DFT results

tetragonal V2CO2 (No. 119), free-standing 2D crystal, 1 layer by PBE+D3(BJ) => energy of cleavage 0.46 J/m²
3R-MoSSe (No. 160), free-standing 2D crystal, 2 layers by PBE+D3(BJ) => energy of cleavage 0.61 J/m²
γ-InSe (R3m), sheet, 1 layer by r2SCAN+D3(BJ) => energy of cleavage 0.25 J/m²
graphite (C) (P63/mmc), sheet, 4 layers by vdW-DF2 => energy of cleavage 0.43 J/m²
trigonal ZrPI (No. 156), free-standing 2D crystal, 4 layers by PET-OMat-S+D3(BJ) (machine-learned potential) => energy of cleavage 0.50 J/m²
Mo3S4Se2 (Cm), sheet, 1 layer by PET-OMAD-S+D3(BJ) (machine-learned potential) => energy of cleavage 0.89 J/m²
GaS (R-3m), sheet, 3 layers by PBE+D3(BJ) => energy of cleavage 0.30 J/m²
B4N3P (R-3m), sheet, 5 layers by PBE+D3(BJ) => energy of cleavage 0.32 J/m²